Computed values

[HSE] Na-doped polar orthorhombic HfO₂ (Pca2₁) with Na on 6.25% of cation sites and charge-compensating vacancies on 4.69% of O sites, zero external stress, one Hf₃₀Na₂O₆₁ SQS supercell, one domain, index 1 for the long axis and 3 for the polar axis, pointing along P relative to fluorite (remark: not checked against measurements; the polar phase is strongly distorted): piezoelectric constant e31 = 0.52 C/m², piezoelectric constant e32 = -1.01 C/m², piezoelectric constant e15 = 0.19 C/m², piezoelectric constant e24 = 0.75 C/m²
[HSE06 ΔSCF on r²SCAN+rVV10 geometries] bare rutile-phase SnO₂ (110) substrate, surface Sn atom (bonded to 5 O, and to O of the adsorbate; 1.5 Å below the adsorbate-free surface's top heavy atom; one of 2 alike) beside reacted acetic acid (split into C2H3O2 (on Sn) and H (on O)), adsorption density 0.78 nm⁻² (remark: its lab check passed, but had no case like this; its calibration, in a metal, may not carry over; other products may be lower): core-level Sn 3d5/2 binding energy (from the vacuum level of the adsorbate-free surface, calibrated to one measured line) = 493.53 eV
[r²SCAN+rVV10] α-cristobalite SiO₂(101) at 4.9 NH₂/nm², etch step (*O)3Si(NH2) + H2O(g) → (*O)2Si(NH2)(OH) + *OH (H2O breaking the Si-O back bond), 1.63 nm² surface cell (remark: the surface is metastable, as it has a lower form): change in the cell's outward dipole (with the products adsorbed, from the surface before the step) = 0.00 e Å
[G₀W₀@r²SCAN + r²SCAN relaxation energies] trigonal YOF, vanadium substitutional on yttrium (remark: less sure for a partly filled d or f shell; the host's gap may be too narrow; not converged with the cell's size; not checked against measurements): transition level above valence band (+2/+1) = 2.65 eV